Task: estimate the DFT-HSE06 result for Ba2NBr [R-3m].
Answer: volume 29.3 Å³/atom